Calculated properties

praseodymium tin sulfide (Pr₂SnS₅) in Pbam / r²SCAN (remark: 4f moments left out) / magnetization M: 0.00 μB/atom
lead tantalum oxide (PbTaO₃) in Fd3̄m / GGA-PBE / formation energy per atom: -2.21 eV per atom